Calculated properties

Calculations on F_O in alpha-Ti₂O₃ (with 16.7% fluorine) with r2SCAN yield an electronic density of states near the Fermi level (within about 0.4 eV) of 0.347 states/eV per atom.
With WC, we obtain for MnFe5 (space group P6/mmm) an electronic density of states near the Fermi level (within about 0.4 eV) of 1.466 states/eV per atom.
With HSE06+D3(BJ), we obtain for Sb_W in NbW₂MoS₈ (space group Imm2) (1 in every 4 substituted) an electronic density of states near the Fermi level (within about 0.4 eV) of 0.262 states/eV per atom.
Calculations on Se_S (site 1 of 4) in TaSn₃S₈ (space group P2/m) (1 in every 16 substituted) with r²SCAN-L yield an electronic density of states near the Fermi level (within about 0.4 eV) of 0.171 states/eV per atom.
With r2SCAN, we obtain for Cu_Cr[0] in Cu₄CrSe₄ (space group I4̄2m) (supercell of 36 atoms) an electronic density of states near the Fermi level (within about 0.4 eV) of 0.502 states/eV per atom, a spin polarization near the Fermi level of 39.41 %, a total spin moment ms of the cell of 5.558 μ_B and a maximum spin magnetic moment on a single atom of 2.951 μ_B.
With r²SCAN+SOC, we obtain for S_Te in ordered ScTe₀.₅Se₀.₅ (space group P6₃/mmc) (1 in every 8 substituted) an electronic density of states near the Fermi level (within about 0.4 eV) of 0.484 states/eV per atom.
With SOGGA11, we obtain for a neutral Pt vacancy in Pt2Pd8Sn (space group P-1) (33-atom cell) an electronic density of states near the Fermi level (within about 0.4 eV) of 1.188 states/eV per atom.
Calculations on hcp Al (space group P6₃/mmc) with HSE03 yield an electronic density of states near the Fermi level (within about 0.4 eV) of 0.396 states/eV per atom.
Calculations on Bi substituting for Hf (5-fold site) in Hf3S4Te2 (space group C2/m) (1 in 9) with HSE06+D3(BJ) (remark: doubtful: the average over energy may be far from the value at the Fermi level itself, and can even change the other way) yield an electronic density of states near the Fermi level (within about 0.4 eV) of 0.100 states/eV per atom.
With r²SCAN+D3(BJ)+SOC, we obtain for Sr₂HfAlO₆ (space group Fm3̄m) an electronic density of states near the Fermi level (within about 0.4 eV) of 0.505 states/eV per atom.
Calculations on Co₂Ga₃ (space group P3̄m1) with r²SCAN+SOC yield an electronic density of states near the Fermi level (within about 0.4 eV) of 0.745 states/eV per atom.
Calculations on V_Ga[0] (4-fold site) in La₂Ag₄ZnGa₃ (space group P4̄m2) (supercell of 30 atoms) with HSE06 yield an electronic density of states near the Fermi level (within about 0.4 eV) of 0.543 states/eV per atom.
Calculations on Ga_Ir[0] (4-fold site) in Ca₂Ir₃ZnGa₄ (space group P4̄m2) (supercell of 30 atoms) with HSE06 yield an electronic density of states near the Fermi level (within about 0.4 eV) of 0.348 states/eV per atom.
Calculations on Cr substituting for Nb in NbCo2 (space group Fd-3m) (1 in 8) with PBEsol yield an electronic density of states near the Fermi level (within about 0.4 eV) of 1.468 states/eV per atom, a spin polarization near the Fermi level of -5.36 % and a maximum spin magnetic moment on a single atom of 2.277 μ_B.
Calculations on BaCaBi (space group P4/nmm) with LDA yield an electronic density of states near the Fermi level (within about 0.4 eV) of 1.178 states/eV per atom.
With HSEsol, we obtain for Al_Si in Y₃Si₂ (space group P4/mbm) (with 25% aluminum) an electronic density of states near the Fermi level (within about 0.4 eV) of 0.613 states/eV per atom.